DFT results

1. amorphous phase of InGaZnO4 (270 K/ps quench), O atom (bonded to 4 Zn; 3.42 Å from the defect) at an O vacancy (charge 0; the missing O was bonded to 1 In, 1 Ga and 2 Zn; nearest metals Ga at 1.5 Å, Zn at 1.8 Å, In at 2.3 Å, Zn at 2.6 Å and Ga at 3.4 Å): r²SCAN (remark: such values missed their lab check; a learned potential made the glass; the structure isn't a minimum in HSE06; includes a lasting rearrangement of the glass) ¹⁷O quadrupolar coupling constant C_Q -1.93 MHz, ηQ 0.60
2. monoclinic HfO2 (P21/c), Si on Hf's site, charge -2, no free-carrier scattering, 1e20 defects/cm³, 300 K, relaxation-time approximation: PBEsol (partly with r2SCAN force constants) + T-matrix and Boltzmann transport (remark: the same calculation in r2SCAN missed its lab check on dopants that give free carriers; the defect's scattering is probably a little low; the host's anharmonic force constants fit less well than usual) cut-off frequency below which phonon modes account for 50% of the lattice heat conduction 2.1 THz, mean free path below which phonons carry 50% of the heat 38 nm
3. elementary step CCCCC* + * → CCC* + C2* on tetragonal MoSi2(112) with Si termination: r2SCAN+rVV10//rev-vdW-DF2 (remark: not checked against measurements; the surface itself rearranges) reaction energy E_rxn, non-interacting separate adsorbates 0.67 eV
4. Si substituting for W at the (211) twin boundary in C11b WSi2, substituting on the most open W site, one antisite atom per 0.85 nm²: r²SCAN (remark: not checked against measurements) solute binding energy relative to a substitutional site in bulk WSi2, negative if bound -1.85 eV
5. perovskite-type SrTiO3/LaScO3 superlattice with (111) interfaces, 3 and 1 cation planes in turn, stress-free, space group P1, pseudocubic axes a ≤ b ≤ c: DFT-LDA (remark: not checked against measurements; the cell is polar, so this may be a frozen ferroelectric's response; omits the quantum motion that keeps real SrTiO3 non-polar) point-charge polarization with formal ionic charges 6.3 μC/cm²
6. the gas-phase dissociative electron attachment e⁻ + AlH(OSiH3) → Al(OSiH3) + H⁻: PBE0-D3(BJ)//ωB97X-D3(BJ) (remark: not checked against measurements) thermochemical threshold Eth(0 K) 0.88 eV
7. gas-phase reaction GeCl3(SMe) → GeCl3 + SMe: a collision-limit estimate on PBE0-D3(BJ) (remark: not checked against measurements) upper-bound log10 k(p→∞) at 200 °C, with k in s⁻¹ -13.1, upper-bound log10 k(p→∞) at 300 °C, with k in s⁻¹ -7.5, upper-bound log10 k(p→∞) at 400 °C, with k in s⁻¹ -3.6
8. the gas-phase dissociation Al(CH2tBu)Cl2⁻ → AlCl2⁻ + CH2tBu: ωB97M-V//ωB97X-D3(BJ) (remark: not checked against measurements) dissociation energy (T = 0 K) 1.84 eV
9. Pd3TlH (Pm-3m), r2SCAN structure: LAK + Boltzmann transport with a constant mean free path (remark: not checked against measurements) orbital MR (B ⊥ I, Bλ = 100 T nm, three-axis average) 1.2 %, orbital MR (B ⊥ I, Bλ = 1000 T nm, three-axis average) 49 %, orbital Δρ/ρ (B ∥ I, three-axis average, Bℓ = 100 T nm) 0.15 %, orbital Δρ/ρ (B ∥ I, three-axis average, Bℓ = 1000 T nm) 3.4 %
10. titanium disilicide (TiSi2) (Cmcm, #63), self-supporting film (orientation (010), thickness 0.9 nm), 6 atomic layers, both faces Si-terminated and cut 1.99 Å above the next Ti layer, 300 K, current along [100]: r²SCAN (remark: not checked against measurements) ballistic conductance per width G/W at -0.2 eV relative to the Fermi level 10.9 G₀/nm, ballistic conductance per width G/W at -0.1 eV relative to the Fermi level 11.2 G₀/nm, ballistic conductance per width G/W at +0.1 eV relative to the Fermi level 8.56 G₀/nm, ballistic conductance per width G/W at +0.2 eV relative to the Fermi level 7.72 G₀/nm
11. amorphous In-Ga oxide (In:Ga = 1:1), O atom (bonded to 1 In and 2 Ga; 3.36 Å from the defect) at interstitial H (charge +1; as a hydroxyl; nearest metals In at 2.6 Å, In at 2.7 Å, Ga at 2.8 Å, In at 2.8 Å and Ga at 2.9 Å): LAK on r2SCAN geometries (remark: such values missed their lab check; a learned potential made the glass) ¹⁷O quadrupolar coupling constant C_Q 5.51 MHz
12. a-InGaZnO (In:Ga:Zn = 2:1:1), O atom (bonded to 2 In, 1 Ga and 1 Zn; 3.42 Å from the defect) at an O vacancy holding one H (charge -1; as H on metal; the missing O was bonded to 2 In and 2 Zn; nearest metals Zn at 1.5 Å, In at 2.1 Å, In at 2.2 Å, Zn at 2.4 Å and In at 3.4 Å): r²SCAN (remark: not checked against measurements; a learned potential made the glass; it may ionize in a larger cell; metals trap two of the electrons, and in HSE06 such forms are almost never as stable as charge +1; without the cell's charged background, about 0.2 eV higher per unit of positive charge; with the core hole its sign may differ) O 1s binding energy shift without final-state effects, relative to the O average in the defect-free film 0.54 eV, initial-state O 1s core-level binding energy shift relative to the same atom in the defect-free structure 0.16 eV
13. HBr on θ = 0.25 ML O (hcp hollows, 2×2) on Ru(0001), coverage 0.99 per nm², reacted: split into Br (on Ru) and H (on Ru), 1 Br-H bond opened: RPBE (remark: not checked against measurements; other products may be lower) ΔE_ads, reactive, from the gas phase (exothermic < 0) -1.16 eV
14. a-InGaZnO (In:Ga:Zn = 1:3:6), O atom (bonded to 4 Zn; 2.27 Å from the defect) at interstitial H (charge -1; as a hydroxyl; nearest metals Ga at 2.3 Å, Zn at 2.4 Å, Zn at 2.5 Å, Zn at 2.6 Å and Zn at 2.6 Å): HSE06 on r2SCAN geometries (remark: such values missed their lab check; a learned potential made the glass; metals trap two of the electrons, and in HSE06 such forms are almost never as stable as charge +1; includes a lasting rearrangement of the glass) ¹⁷O quadrupolar coupling constant C_Q 1.76 MHz
15. Pca2_1 ZrO2 (111) slab in vacuum (5 cation layers), polar axis c, with 1 × (O replaced by 2 F) on each face per 46 Å² cell: PBEsol on r2SCAN+rVV10 geometries (remark: not checked against measurements; it may have no barrier to the lower form; only metastable) vacuum level step across the film (positive-polarization side minus negative-polarization side) -1.15 eV
16. gaseous ReOCl, name: chlorooxorhenium: ωB97M-V without VV10//ωB97X-D3(BJ) permanent dipole moment (PDM) 1.45 D
17. bare Cu(111) surface, ordered monolayer of the phosphonic acid C10H6F17O3P (R-PO(OH)2 → RPO3* + H2, R = 1H,1H,2H,2H-perfluorodecyl), 3.04 molecules per nm², 1 per cell: r2SCAN+rVV10 on rev-vdW-DF2 geometries (remark: this kind of calculation missed its lab check; such changes were mostly too negative) change in work function after coating (Δφ) 1.23 eV
18. O + O system (two neutral atoms in free space), lowest electronic state found, classical scattering by the repulsive part of the potential, by centre-of-mass energy: scalar-relativistic Hartree-Fock (remark: not checked against measurements; the basis may hold a barely bound electron too tightly) diffusion cross-section Q⁽¹⁾ at E = 100 eV 1.23 Å², diffusion cross-section Q⁽¹⁾ at E = 300 eV 0.697 Å², diffusion cross-section Q⁽¹⁾ at E = 1000 eV 0.295 Å², diffusion cross-section Q⁽¹⁾ at E = 3000 eV 0.101 Å²
19. CHCHC on Ni-terminated delta-Ni2Si(100) (axes b < a < c): rev-vdW-DF2 shortest C-Ni distance (adsorbate C, surface Ni) 1.90 angstrom, shortest C-Si distance (adsorbate C, surface Si) 1.89 angstrom, length of the longest C-C bond within the adsorbed species 1.43 angstrom, longest C-H bond length in the adsorbate 1.10 angstrom
20. the reaction Mo((CH3)3CN)2(N(CH3)2)* → Mo((CH3)3CN)(N(CH3)2)* + (CH3)3CN* on Mo/N-terminated β-Mo2N(001): rev-vdW-DF2 (remark: this method puts whole depositions too far uphill; the program warned about an electronic state) reaction energy E_rxn, non-interacting separate adsorbates -0.05 eV
21. LiIr (P-6m2), r2SCAN structure: r2SCAN + Boltzmann transport with a constant mean free path (remark: this method missed its lab check; so anisotropic that a polycrystal's value can lie far from the mean; numerically unsure, as it hardly conducts in one direction) ordinary Hall coefficient R0 at 295 K in a weak field parallel to a (negative for electron-like carriers) 1.41 ×10⁻¹⁰ m³/C, ordinary weak-field Hall coefficient at 295 K with the field along the c axis (negative for electron-like carriers) 1.15 ×10⁻¹⁰ m³/C, 295 K ordinary Hall coeff. (low field, avg. over directions, − for electrons, + for holes) 1.32 ×10⁻¹⁰ m³/C
22. gaseous GeMe(NH2)⁻, doublet, anion of: amido(methyl)germanium: ωB97X-D3(BJ) (remark: more diffuse functions might bind the anion more; the ion is at best metastable) Ge–C separation 2.044 angstrom, Ge–N separation 1.954 angstrom, angle C-Ge-N 93 °
23. antipolar orthorhombic (Pbca) ZrO2 with Ti on 6.25% of the cation sites, clamped to the polar phase's (111) plane at +2% biaxial strain, in its own lowest orientation, one quasi-random Zr30Ti2O64 cell: DFT-LDA (remark: not checked against measurements) energy above the polar Pca2_1 film 4.3 meV per formula unit
24. SiH4 adsorbed on bare anatase TiO2(001), coverage 0.78 per nm², intact: RPBE-D3//r2SCAN+rVV10 (remark: not checked against measurements; the real surface's reconstruction is left out; at best metastable, as a reacted form is lower in r2SCAN+rVV10) adsorption energy, defined as E(adsorbate/surface) − E(surface) − E(free adsorbate) -0.72 eV